First-principles data

Within r²SCAN with HSE06 band edges, the point defect Na_Rb in RbNa2BO3 (space group Pmmn, no. 59) (defect formation energy minimized over growth conditions) is found to have a charge-state 0 formation energy (E_F at the VB maximum) of 0.31 eV and a charge-state -1 formation energy (E_F at the VB maximum) of 5.18 eV.
Within r²SCAN, Cr3GaC(1 1 1) (space group Pm-3m, no. 221) (top layer half a plane of C, then Cr3Ga) is found to have an E_vac − E_F of 4.92 eV.